Computed values

ordered W<sub>0.875</sub>Mo<sub>0.125</sub> (space group #229) was studied in DFT-r2SCAN, where its interband ε<sub>2</sub> at 3 eV equals 20 and its interband ε<sub>2</sub> at 5 eV equals 22. Within DFT-r2SCAN, MgIrPtIn (space group #216) is found to have an interband ε<sub>2</sub> at 3 eV of 11 and an interband ε<sub>2</sub> at 5 eV of 7.3.